At the HSE06 level, MgZr3Pt2PdAl2 in No. 38 shows a density of states within about 0.2 eV of the Fermi level of 0.328 states/eV per atom.
At the optB88-vdW level, SrCaRu2P2 in No. 74 (remark: doubtful: the cell and its end members may not have kept one structure) shows an energy of mixing from SrRuP and CaRuP in the P4/nmm structure of 13.66 meV/atom.
According to SCAN, Mg2LaInSi in No. 107 has a density of states within about 0.2 eV of the Fermi level of 0.552 states/eV per atom.
At the PBEsol level, Pb4Hg2Se2TeS3 in C2 (on the lattice of Cd4Hg2Se2TeS3) shows a mean distance to the nearest neighbour of 2.685 Å and a mean distance from the Pb site to its 4 nearest neighbours of 2.928 Å.
At the PBEsol level, cubic perovskite potassium trifluorozincate shows a bulk modulus of 81 GPa. In the lab, it shows a bulk modulus of 79.97 GPa (perovskite, 295 K, adiabatic, ultrasonic pulse).
At the PBEsol level, Zr4Au3In in No. 123 shows a lattice constant a of 4.304 Å, a lattice constant c of 8.381 Å, a density of 11.45 g/cm³ and a mean distance to the nearest neighbour of 2.980 Å.
At the HSE06 level, MgZrCuAg in No. 216 shows a lowest optical phonon at the zone centre (negative if imaginary) of 102.9 cm⁻¹.
At the RS-DDH level, In3Al4P6As in No. 160 shows a calculated band gap of 1.90 eV.
At the HSE06 level, GaAl2P2Sb in No. 119 (P = 1 GPa) shows a calculated smallest direct gap of 1.759 eV.
According to r2SCAN, Mg3CdO4 in No. 25 has a volume of 12.2 Å³/atom.
At the PBEsol level, YCuS2 in No. 156 shows a bulk modulus of 84 GPa.
According to PBEsol, Ag2InGaSSe3 in No. 1 has an energy of formation of -0.41 eV/atom.